Simulation summary

B2 CuZr (+1% biaxial strain parallel to (111)) was studied in PBEsol, where its average band velocity magnitude at EF equals 2.933 10⁵ m/s, its elastic strain energy equals 1.931 meV atom⁻¹ and its half-trace of the in-plane stress tensor (compression negative) equals 1.956 GPa.

Within HSE06, TiO2 [P6222, hexagonal] is found to have a calculated minimum vertical band gap of 5.093 eV. In experiments on TiO2 (anatase, I41/amd), the smallest direct gap is 3.5 eV.

IrCo2 [P3m1, trigonal] (-1% biaxial strain parallel to (0001)) was studied in PBE, where its lattice parameter a equals 2.617 angstrom, its lattice constant c equals 12.36 angstrom, its mass density equals 14.04 g/cm³, its ⟨dNN⟩ equals 2.528 angstrom, its smallest first-neighbour distance of cobalt equals 2.458 angstrom and its longest Co–X distance (X = first-shell neighbor) equals 2.620 angstrom.

Within PW91, B1 FeO is found to have a net magnetization of 2.0 μ_B/atom.

MnFeCo2Ni4 [P-4m2, tetragonal] was studied in r2SCAN, where its net magnetization equals 1.6 μ_B/atom.

A free-standing 2D crystal of ordered MoZrSe1.5Te2.5 was studied in PBE+D3(BJ), where its ⟨dNN⟩ equals 2.701 angstrom, its vertical height h between the lowest and highest atoms equals 10.37 angstrom, its lattice parameter a equals 3.589 angstrom, its b-axis lattice constant equals 6.171 angstrom and its average Zr-site bond length (8 nearest neighbors) equals 2.977 angstrom.

Cs4Rb2Cr2O7 [P21/c, monoclinic] was studied in PBE+U, where its ΔHf equals -1.9 eV/atom.

A free-standing 2D crystal of ZrSe2 was studied in PBEsol, where its lowest zone-centre optic mode frequency (negative when imaginary) equals 110.2 cm⁻¹.